Relaxed structures from a DFT study of the aqueous half-reaction [Ni(HO2)(H2O)5]²⁺ + e⁻ ⇌ [Ni(HO2)(H2O)5]⁺; ligand, in any protonation state: peroxide

They can include metastable forms and fragments. Learned potentials proposed many of the starting structures.

A dissolved species (11 H, 1 Ni and 7 O atoms, charge +2, doublet), relaxed in B3LYP-D4 in a continuum of water:
19
pbc="F F F"
Ni -0.215 -0.046 0.111
O -0.844 1.956 -0.326
O 0.076 2.729 -0.842
O 0.501 -1.929 0.564
O -0.833 -0.653 -1.769
O 0.339 0.586 2.002
O 1.616 0.622 -0.686
O -2.119 -0.414 0.806
H -2.545 -1.206 0.438
H 0.519 1.537 2.08
H 1.036 -2.339 -0.136
H -1.368 0.009 -2.238
H 2.378 0.622 -0.081
H 0.9 2.148 -0.923
H 1.129 0.142 2.352
H -2.18 -0.508 1.771
H -0.197 -2.575 0.765
H -0.11 -0.876 -2.379
H 1.916 0.194 -1.508

A dissolved species (11 H, 1 Ni and 7 O atoms, charge +2, quartet), relaxed in B3LYP-D4 in a continuum of water:
19
pbc="F F F"
Ni -0.068 0.111 -0.024
O 1.494 0.466 -2.473
O 0.734 1.16 -1.666
O -0.938 1.872 0.601
O 0.927 -1.533 -0.885
O -1.721 -0.364 -1.175
O -0.851 -0.987 1.541
O 1.672 0.51 1.023
H 1.502 -0.471 -2.094
H -1.906 1.836 0.678
H -0.62 2.199 1.459
H 0.363 -2.252 -1.22
H 1.619 -1.95 -0.343
H -2.496 -0.625 -0.65
H -2.031 0.35 -1.757
H -1.049 -0.466 2.337
H -0.288 -1.72 1.844
H 1.569 0.502 1.99
H 2.088 1.363 0.813

A dissolved species (11 H, 1 Ni and 7 O atoms, charge +2, quartet), relaxed in B3LYP-D4 in a continuum of water:
19
pbc="F F F"
Ni 0.094 -0.164 -0.028
O 2.12 1.333 1.469
O 1.9 0.125 1.019
O -0.847 -0.66 1.744
O 0.664 -2.12 -0.348
O -0.23 1.863 0.439
O -1.668 -0.353 -1.09
O 1.074 0.382 -1.769
H 1.308 1.871 1.199
H -0.268 -1.058 2.416
H -1.588 -1.281 1.64
H 0.911 -2.314 -1.268
H 0.003 -2.791 -0.107
H -0.317 2.476 -0.311
H -0.974 2.049 1.038
H -1.979 -1.268 -1.194
H -2.419 0.135 -0.711
H 1.74 1.083 -1.668
H 0.476 0.69 -2.47

A dissolved species (11 H, 1 Ni and 7 O atoms, charge +2, quartet), relaxed in B3LYP-D4 in a continuum of water:
19
pbc="F F F"
Ni -0.09 0.002 -0.172
O 0.321 -2.884 0.062
O -0.059 -2 -0.825
O 0.578 -0.823 1.647
O 1.891 0.19 -0.738
O -0.144 1.937 0.553
O -2.059 -0.251 0.411
O -0.741 0.541 -2.053
H 0.521 -2.353 0.898
H -0.014 -0.726 2.412
H 1.464 -0.554 1.945
H 2.174 1.111 -0.869
H 2.133 -0.274 -1.556
H 0.576 2.161 1.167
H -0.117 2.622 -0.136
H -2.29 -1.146 0.711
H -2.339 0.344 1.126
H -1.633 0.925 -2.069
H -0.172 1.179 -2.514

A dissolved species (11 H, 1 Ni and 7 O atoms, charge +2, quartet), relaxed in B3LYP-D4 in a continuum of water:
19
pbc="F F F"
Ni -0.165 0.02 -0.035
O 0.957 0.96 -2.567
O -0.206 0.715 -2.022
O -0.145 -0.74 1.888
O 1.923 0.187 -0.258
O -0.171 1.987 0.621
O -0.002 -1.914 -0.754
O -2.23 0.034 -0.055
H 1.639 0.744 -1.854
H -0.332 -0.078 2.574
H 0.698 -1.147 2.146
H 2.423 -0.646 -0.201
H 2.381 0.825 0.316
H 0.352 2.154 1.423
H -1.061 2.325 0.816
H -0.433 -2.58 -0.192
H -0.374 -2.046 -1.642
H -2.625 -0.486 0.666
H -2.628 -0.315 -0.87

A dissolved species with 12 outer waters (35 H, 1 Ni and 19 O atoms, charge +2, quartet), relaxed in B3LYP-D4 in a continuum of water:
55
pbc="F F F"
Ni 0.029 -0.016 -1.128
O 1.472 -0.243 -3.629
O 0.97 0.71 -2.882
O -0.416 1.949 -0.581
O 0.602 -1.885 -1.917
O -1.754 -0.125 -2.24
O -0.909 -0.808 0.554
O 1.867 0.079 -0.175
H 1.232 -1.11 -3.124
H -1.16 2.293 -1.143
H -0.762 1.944 0.348
H -0.133 -2.528 -2.117
H 1.262 -2.339 -1.318
H -2.392 -0.709 -1.768
H -1.633 -0.56 -3.128
H -1.15 -0.064 1.162
H -0.332 -1.418 1.087
H 1.868 0.181 0.809
H 2.498 0.761 -0.535
O -1.471 -1.561 -4.505
H -1.546 -2.391 -3.986
H -2.245 -1.554 -5.089
O 0.449 1.91 3.866
H 0.205 1.655 4.794
H 0.811 2.808 3.922
O 0.786 -2.292 2.032
H 0.471 -2.81 2.789
H 1.249 -1.501 2.404
O -1.494 -3.448 -2.476
H -2.15 -3.125 -1.813
H -1.45 -4.411 -2.382
O -3 -2.028 -0.696
H -3.864 -2.096 -0.263
H -2.363 -1.692 -0.022
O 1.978 0.092 2.548
H 2.884 0.121 2.889
H 1.469 0.767 3.065
O 1.566 3.822 -1.081
H 1.624 4.445 -0.341
H 0.843 3.197 -0.837
O 3.509 1.925 -1.216
H 4.266 2.146 -0.653
H 2.903 2.708 -1.162
O -0.206 1.184 6.402
H 0.23 0.36 6.672
H -1.154 1.006 6.515
O -2.392 2.545 -2.322
H -3.259 2.763 -1.947
H -2.391 1.567 -2.431
O -1.37 1.494 1.91
H -0.766 1.691 2.672
H -2.253 1.797 2.169
O 2.444 -2.686 -0.174
H 1.902 -2.798 0.638
H 2.622 -1.723 -0.165

A dissolved species with 12 outer waters (35 H, 1 Ni and 19 O atoms, charge +2, doublet), relaxed in B3LYP-D4 in a continuum of water:
55
pbc="F F F"
Ni -0.646 -0.047 0.457
O -1.926 1.71 0.562
O -1.682 2.984 0.405
O 0.222 -1.967 0.473
O -1.212 -0.199 -1.528
O -0.106 0.31 2.444
O 1.162 0.784 -0.195
O -2.465 -0.917 1.06
H -2.438 -1.891 0.915
H 0.263 1.215 2.644
H 0.955 -2.101 -0.178
H -1.829 -0.934 -1.764
H 1.948 0.395 0.273
H -0.615 3.149 0.335
H 0.574 -0.341 2.74
H -2.614 -0.772 2.031
H -0.467 -2.647 0.28
H -0.422 -0.29 -2.11
H 1.291 0.549 -1.152
O -2.02 -3.428 0.065
H -2.45 -3.182 -0.789
H -2.308 -4.326 0.284
O -2.515 -0.229 3.666
H -2.452 -0.943 4.318
H -1.584 0.016 3.456
O 0.767 3.345 0.305
H 1.078 2.446 0.017
H 1.059 4.012 -0.37
O -3.089 -2.128 -2.059
H -3.354 -2.35 -2.964
H -3.823 -1.589 -1.669
O 1.68 -1.722 2.773
H 1.148 -2.127 2.05
H 1.775 -2.392 3.466
O 3.268 -0.489 0.929
H 2.905 -0.93 1.732
H 4.093 -0.056 1.195
O -4.644 -0.44 -0.609
H -3.946 -0.511 0.083
H -5.453 -0.767 -0.187
O 1.246 -0.248 -2.672
H 1.775 -1.017 -2.368
H 1.683 0.124 -3.475
O 2.447 -2.157 -1.108
H 2.898 -3.007 -1.217
H 2.974 -1.646 -0.45
O 0.802 2.774 3.002
H 0.938 3.155 2.107
H 1.674 2.788 3.424
O 2.376 0.878 -4.904
H 2.534 0.248 -5.626
H 3.244 1.278 -4.737
O 1.494 5.221 -1.494
H 2.434 5.459 -1.45
H 1.354 4.948 -2.415
